| Formula | Space group | Case | experimental value | Theory | E_vac − EF [eV] |
|---|---|---|---|---|---|
| ordered W0.5Mo0.5Si2 (100) | #12 | 3.9 Å slab | - | DFT-PBEsol | 4.47 |
| CrB-type niobium monoboride (001) | #63 | 7.9 Å slab | NbB (Cmcm): work function 3.58 eV (extrapolated to 0 K from linear high-temperature dependence) | DFT-PBEsol | 3.51 |
| ordered Hf0.5Ti0.5N (110) | #123 | 8.7 Å slab | - | DFT (LDA) | 2.64 |
| Re1 Rh1 | - | (110) film, ≈10-Å-thick layer, film plane {100} in the underlying cubic frame | - | DFT-PBE | 4.91 |
| marcasite-type ruthenium diarsenide (100) | - | 5.5 Å slab | - | DFT-PBE | 4.73 |
| Cu1 P2 Sn1 (110) | #122 | 5.9 Å slab | - | DFT (LDA) | 5.14 |
| La1 Te6 Y1 | - | neutral V_Te defect (next to 4 Te and 2 Y) in a sheet, 32-atom supercell | - | AM05 | 5.07 |
| B20 nickel monosilicide (001) | - | 4.5 Å slab | NiSi (Pnma): work function 4.84 eV (approximate value) | DFT (LDA) | 4.86 |